Q: What does r²SCAN+U give for orthorhombic Sr7Cu16ZnO24 [Pmm2, no. 25]?
A: The formation energy from the elements is -1.50 eV/atom.

Q: What does optB86b-vdW give for rhombohedral Lu3O3(OH)Se [R-3m, no. 166]?
A: The formation energy from the elements is -2.96 eV/atom.